Computed values

[r2SCAN+rVV10] gaseous 2,3-dimethyl-1,3-butadiene (dmbd), C atom (bonded to 3 H and C; one of 2 alike), gas phase, single molecule: bond length d(C-H) = 1.09 Å, carbon–carbon bond length = 1.50 Å
[r2SCAN+rVV10] dehydrated amorphous SiO2 with strained, exposed Si sites and 1.4 free OH/nm², C atom (in C6H16NSi; bonded to 3 H and C; one of 4 alike) of reacted SiH3(NiPr2) (split into C6H16NSi (on O) and H (on Si)), at a coverage of 0.69/nm² (remark: one small patch, and a learned potential made the glass; the surface is metastable, as it has a lower form; other products may be lower): bond length d(C-H) = 1.09 Å, carbon–carbon bond length = 1.53 Å, Δz above the uppermost heavy atom of the adsorbate-free surface = 1.4 Å
[r2SCAN+rVV10] amorphous Si3N4 with 4.3 NH2 and 4.3 NH per nm², C atom (in C7H6O; bonded to H and 2 C; one of 5 alike) of reacted benzaldehyde (inserted into a surface Si-N bond), coverage 0.86 per nm² (remark: one small patch, and a learned potential made the glass; the surface is metastable, as it has a lower form; other products may be lower): bond length d(C-H) = 1.08 Å, carbon–carbon bond length = 1.39 Å, Δz above the uppermost heavy atom of the adsorbate-free surface = 2.8 Å
[r2SCAN+rVV10] Ir(111) surface with a 1/4 ML (2×2) oxygen overlayer in fcc hollow sites, C atom (bonded to 3 H and C; one of 3 alike) of intact adsorbed dicobalt hexacarbonyl tert-butylacetylene, at a coverage of 0.98/nm² (remark: at best metastable, as a reacted form is lower): bond length d(C-H) = 1.09 Å, carbon–carbon bond length = 1.54 Å, Δz above the uppermost heavy atom of the adsorbate-free surface = 2.5 Å
[r2SCAN+rVV10] NiAl(110) (clean surface), C atom (bonded to H and 2 C, and to Ni of the surface; one of 2 alike) of intact adsorbed thiophene, at a coverage of 1.08/nm²: bond length d(C-H) = 1.09 Å, minimum C–C bond length = 1.41 Å, largest bonded C–C distance = 1.48 Å, C–Ni bond length to the surface = 2.09 Å, Δz above the uppermost heavy atom of the adsorbate-free surface = 1.9 Å
[r2SCAN+rVV10] hydroxylated hexagonal La2O3(0001), with 10.0 OH per nm², C atom (in C9H17N2Zr; bonded to H, 2 C and Zr; one of 5 alike) of the adsorbed product of the step O-H* + ZrCp(NMe2)3 → O-Zr(C5H5)(NMe2)2* + HNMe2, coverage 0.83 per nm² (remark: one of several forms of this termination; the surface is metastable, as it has a lower form; the product may have lower forms): bond length d(C-H) = 1.08 Å, carbon–carbon bond length = 1.41 Å, bond length d(C-Zr) = 2.58 Å, Δz above the uppermost heavy atom of the adsorbate-free surface = 3.5 Å
[r2SCAN+rVV10] p(2×2) asymmetric-dimer reconstruction of clean Si(100), C atom (in C4H10N; bonded to 3 H and C; one of 2 alike) of reacted SiH3(NEt2) (split into SiH3 (on Si) and C4H10N (on Si)), at a coverage of 0.85/nm² (remark: other products may be lower): bond length d(C-H) = 1.09 Å, carbon–carbon bond length = 1.52 Å, Δz above the uppermost heavy atom of the adsorbate-free surface = 2.7 Å
[r2SCAN+rVV10] hydroxylated monoclinic HfO2(-111), with 2.3 terminal OH and 2.3 bridging OH per nm², C atom (in C12H14Hf; bonded to 3 H and C; 2.4 Å above the adsorbate-free surface's top heavy atom) of the adsorbed product of the step O-H* + O-Hf(MeCp)2(OMe)* → (O)2Hf(MeCp)2* + MeOH (earlier: Hf(MeCp)2Me(OMe) binds at O-H and loses Me as CH4), coverage 0.76 per nm² (remark: the product may have lower forms): bond length d(C-H) = 1.09 Å, carbon–carbon bond length = 1.49 Å
[r2SCAN+rVV10] clean (0001) surface of ruthenium, C atom (in C5H5Co; bonded to H, 2 C and Co; one of 5 alike) of the adsorbed product of the step Co(C5H5)(CO)* → Co(C5H5)* + CO* (earlier: CoCp(CO)2 dissociates at its bond to CO), at a coverage of 0.99/nm² (remark: not fully relaxed in its magnetic state; may be in another magnetic state; the product may have lower forms): bond length d(C-H) = 1.08 Å, minimum C–C bond length = 1.42 Å, largest bonded C–C distance = 1.43 Å, bond length d(C-Co) = 2.08 Å, Δz above the uppermost heavy atom of the adsorbate-free surface = 3.4 Å
[r2SCAN+rVV10] clean (110) surface of molybdenum, C atom (in C8H13Pt; bonded to H, 2 C and Pt, and to Mo of the surface) of the adsorbed product of the step Pt(MeCp)Me3 → Pt(MeCp)Me2* + Me*, at a coverage of 0.89/nm² (remark: the product may have lower forms): bond length d(C-H) = 1.09 Å, minimum C–C bond length = 1.54 Å, largest bonded C–C distance = 1.57 Å, bond length d(C-Pt) = 2.14 Å, C–Mo bond length to the surface = 2.21 Å, Δz above the uppermost heavy atom of the adsorbate-free surface = 2.4 Å
[r2SCAN+rVV10] pristine (010) facet of Pnma NiSi (smallest lattice constant b), C atom (bonded to 3 H and C) of intact adsorbed EtOH, at a coverage of 0.89/nm² (remark: the thin slab distorts; the surface is metastable, as it has a lower form): bond length d(C-H) = 1.09 Å, carbon–carbon bond length = 1.50 Å, Δz above the uppermost heavy atom of the adsorbate-free surface = 3.4 Å
[r2SCAN+rVV10] OH-terminated amorphous InGaZnO4 (6.9 OH nm⁻²), C atom (bonded to H, O and 2 C) of intact adsorbed iPrOH, at a coverage of 0.86/nm² (remark: one small patch, and a learned potential made the glass; the surface is metastable, as it has a lower form): bond length d(C-H) = 1.10 Å, bond length d(C-O) = 1.45 Å, minimum C–C bond length = 1.51 Å, largest bonded C–C distance = 1.52 Å, Δz above the uppermost heavy atom of the adsorbate-free surface = 0.5 Å
[r2SCAN+rVV10] gaseous tris(acetylacetonato)iridium (Ir(acac)3), C atom (bonded to 3 H and C; one of 6 alike), gas phase, single molecule: bond length d(C-H) = 1.09 Å, carbon–carbon bond length = 1.50 Å
[r2SCAN+rVV10] hydroxyl-covered anatase TiO2(001) with a terminal OH density of 4.7 × 10¹⁴ cm⁻², C atom (in C4H12N, which has no bond to the surface; bonded to 2 H and 2 C; one of 2 alike) of reacted BuNH2 (turned into C4H12N (with H from the slab, with no bond to the surface)), at a coverage of 0.78/nm² (remark: the real surface's full reconstruction is left out; other products may be lower): bond length d(C-H) = 1.10 Å, minimum C–C bond length = 1.52 Å, largest bonded C–C distance = 1.53 Å, Δz above the uppermost heavy atom of the adsorbate-free surface = 2.2 Å
[r2SCAN+rVV10] bare AlN(10-10), C atom (bonded to H and 2 C, and to Al of the surface; one of 2 alike) of intact adsorbed RuCp2, coverage 1.08 per nm² (remark: partly dissociated, with a bond stretched by over 18%): bond length d(C-H) = 1.09 Å, minimum C–C bond length = 1.41 Å, largest bonded C–C distance = 1.44 Å, C–Al bond length to the surface = 2.31 Å, Δz above the uppermost heavy atom of the adsorbate-free surface = 2.3 Å
[r2SCAN+rVV10] gaseous 3-hexyne, C atom (bonded to 2 H and 2 C; one of 2 alike), gas phase, single molecule: bond length d(C-H) = 1.09 Å, minimum C–C bond length = 1.45 Å, largest bonded C–C distance = 1.53 Å
[r2SCAN+rVV10] hydroxylated monoclinic ZrO2(-111), with 4.5 bridging OH per nm², C atom (bonded to H and 2 C) of intact adsorbed acetylacetone (enol), coverage 0.75 per nm² (remark: at best metastable, as a reacted form is lower; a bond of the surface opens): bond length d(C-H) = 1.08 Å, minimum C–C bond length = 1.35 Å, largest bonded C–C distance = 1.51 Å, Δz above the uppermost heavy atom of the adsorbate-free surface = 1.9 Å
[r2SCAN+rVV10] ZnO(0001) (wurtzite, hydroxylated, 5.6 bridging OH/nm²), C atom (in CH3O3S; bonded to 3 H and S) of the adsorbed product of the step OH* + MeSO3H → O3SMe* + H2O, at a coverage of 0.92/nm² (remark: the slab has an unscreened polarization field; the product may have lower forms): bond length d(C-H) = 1.09 Å, bond length d(C-S) = 1.76 Å, Δz above the uppermost heavy atom of the adsorbate-free surface = 2.9 Å
[r2SCAN+rVV10] bare W(110), C atom (bonded to 3 H and C) of intact adsorbed MeCHO, coverage 0.88 per nm²: bond length d(C-H) = 1.09 Å, carbon–carbon bond length = 1.52 Å, Δz above the uppermost heavy atom of the adsorbate-free surface = 3.0 Å
[r2SCAN+rVV10] gaseous tris(acetylacetonato)cobalt (Co(acac)3), C atom (bonded to 3 H and C; one of 6 alike), gas phase, single molecule: bond length d(C-H) = 1.09 Å, carbon–carbon bond length = 1.50 Å
[r2SCAN+rVV10] bare Ta(110), C atom (in C2H3O; bonded to 3 H and C) of reacted acetic acid (split into C2H3O (on Ta) and OH (on Ta)), coverage 0.81 per nm² (remark: other products may be lower): bond length d(C-H) = 1.09 Å, carbon–carbon bond length = 1.50 Å, Δz above the uppermost heavy atom of the adsorbate-free surface = 3.0 Å
[r2SCAN+rVV10] gaseous iodoethane (EtI), C atom (bonded to 2 H, C and I), gas phase, single molecule: bond length d(C-H) = 1.09 Å, carbon–carbon bond length = 1.51 Å, bond length d(C-I) = 2.17 Å
[r2SCAN+rVV10] (111)-oriented TiN with O on every N site of the next growth layer and H attached to one of every three such O atoms, C atom (in C2H8N, which has no bond to the surface; bonded to 3 H and N; one of 2 alike) of reacted HNMe2 (turned into C2H8N (with H from the slab, with no bond to the surface)), at a coverage of 1.08/nm² (remark: an idealized termination; other products may be lower): bond length d(C-H) = 1.09 Å, bond length d(C-N) = 1.47 Å, Δz above the uppermost heavy atom of the adsorbate-free surface = 2.8 Å
[r2SCAN+rVV10] clean Si-Co-Si trilayer-terminated CoSi2(111), C atom (bonded to 3 H and Si; one of 3 alike) of intact adsorbed SiMe3(NMe2), at a coverage of 0.91/nm²: bond length d(C-H) = 1.09 Å, bond length d(C-Si) = 1.86 Å, Δz above the uppermost heavy atom of the adsorbate-free surface = 3.3 Å